## B3 AlSb(111)B/hexagonal Al5C3N(0001)
r2SCAN+rVV10 with HSE06 band edges results
valence band offset (film relative to the substrate): 1.86 eV
conduction band offset (film relative to the substrate): 1.11 eV

## cubic RbCl(100)/rhombohedral GeTe(11-20)
r2SCAN+rVV10 with HSE06 band edges results
valence band offset (film relative to the substrate): -2.91 eV
conduction band offset (film relative to the substrate): 2.68 eV

## cubic Th3P4(110)/chalcopyrite CuAlTe2(110)
r2SCAN+rVV10 with HSE06 band edges results
valence band offset (film relative to the substrate): -0.103 eV
conduction band offset (film relative to the substrate): -1.67 eV

## orthorhombic Te2SO7(010)/cubic Ge(100)
r2SCAN+rVV10 with HSE06 band edges results
valence band offset (film relative to the substrate): -4.60 eV
conduction band offset (film relative to the substrate): -0.441 eV

## cubic InP(110)/marcasite-type OsSb2(010)
r2SCAN+rVV10 with HSE06 band edges results
valence band offset (film relative to the substrate): -0.114 eV
conduction band offset (film relative to the substrate): 0.383 eV

## Pna21 BeSiN2(010) on Fm-3m CaO(100)
r2SCAN+rVV10 with HSE06 band edges results
valence band offset (film relative to the substrate): 1.44 eV
conduction band offset (film relative to the substrate): 2.63 eV

## cubic InP(100)/monoclinic Li3TaO4(001)
r2SCAN+rVV10 with HSE06 band edges results
valence band offset (film relative to the substrate): 2.86 eV
conduction band offset (film relative to the substrate): -1.91 eV

## zircon-type TaBO4(100)/cubic HfO2(111)
r2SCAN+rVV10 with HSE06 band edges results
valence band offset (film relative to the substrate): 0.0810 eV
conduction band offset (film relative to the substrate): -0.0580 eV

## rhombohedral Bi2Te2Se(0001)/hexagonal CdSe(0001)A
r2SCAN+rVV10 with HSE06 band edges results
valence band offset (film relative to the substrate): 0.771 eV
conduction band offset (film relative to the substrate): -0.390 eV

## tetragonal Nd2O2Te(103)/cubic CdSe(110)
r2SCAN+rVV10 with HSE06 band edges results
remark: 4f levels left out
valence band offset (film relative to the substrate): 0.697 eV
conduction band offset (film relative to the substrate): 1.48 eV

## cubic InSb(110)/cubic CsPbBr3(110)
r2SCAN+rVV10 with HSE06 band edges results
valence band offset (film relative to the substrate): 0.956 eV
conduction band offset (film relative to the substrate): 0.0223 eV

## monoclinic Cu2SiSe3(010)/cubic ZnSe(110)
r2SCAN+rVV10 with HSE06 band edges results
valence band offset (film relative to the substrate): 1.07 eV
conduction band offset (film relative to the substrate): 0.141 eV